DFT results

formula; symmetry; theory; result
C18H30CdN4O6S2; No. 2; r2SCAN+rVV10; "electron density-of-states effective mass 15 m0; effective density of states in the conduction band at 300 K 1.4e+21 cm^-3; energy of the next conduction band above the lowest one 0.86 eV; effective hole mass 11 m0; m_h* (DOS) 11 m0; effective density of states at the valence band edge at 300 K 8.7e+20 cm^-3"
BaYInO4; P21/c; r2SCAN meta-GGA; "electron density-of-states effective mass 0.38 m0; effective density of states in the conduction band at 300 K 5.9e+18 cm^-3; energy of the next conduction band above the lowest one 1.81 eV; effective hole mass 1.4 m0; m_h* (DOS) 3.2 m0; effective density of states at the valence band edge at 300 K 1.4e+20 cm^-3"
ScInCrF6; No. 5; r2SCAN+U; "electron density-of-states effective mass 6.8 m0; effective density of states in the conduction band at 300 K 4.5e+20 cm^-3; E(next same-spin CB) − E(lowest CB) 0.45 eV; exchange splitting between the conduction band minima of the two spin channels 0.49 eV; effective hole mass 35 m0; m_h* (DOS) 15 m0"
CaAgCrCl6; No. 163; r2SCAN+U; "electron density-of-states effective mass 3.3 m0; effective density of states in the conduction band at 300 K 1.5e+20 cm^-3; E(next same-spin CB) − E(lowest CB) 0.03 eV; exchange splitting between the conduction band minima of the two spin channels 1.32 eV; effective hole mass 2.3 m0; m_h* (DOS) 7.0 m0"